Computed values

clean Cu(111), surface Cu atom (bonded to 9 Cu, and to N of the adsorbate; 0.2 Å above the adsorbate-free surface's top heavy atom; one of 2 alike) beside intact adsorbed SiMe(NMe2)3, adsorbate coverage of 1.14 per nm² by r²SCAN ΔSCF on r²SCAN+rVV10 geometries (remark: its lab check passed, but had no case like this) -> Cu 2p3/2 binding energy (referenced to the Fermi level, calibrated to one measured line) 932.44 eV, ΔEB(Cu 2p3/2) relative to the substrate line -0.36 eV, initial-state component of the Cu 2p3/2 binding energy shift with respect to the substrate line -0.40 eV, final-state component of the Cu 2p3/2 CLS (referenced to the substrate line) 0.04 eV
bare Cu2O(111), surface Cu atom (bonded to O, and to N of the adsorbate; 0.4 Å below the adsorbate-free surface's top heavy atom; one of 2 alike) beside intact adsorbed HfCp(NMe2)3, coverage 0.81 per nm² by HSE06 ΔSCF on r²SCAN+rVV10 geometries (remark: its lab check passed, but had no case like this; another termination may be more stable; the surface is metastable, as it has a lower form; partly dissociated, with a bond stretched by over 18%; its calibration, in a metal, may not carry over; less sure for a transition metal in a compound) -> Cu 2p3/2 core ionization energy (relative to the vacuum level of the surface with no adsorbate, calibrated using one experimental peak) 937.67 eV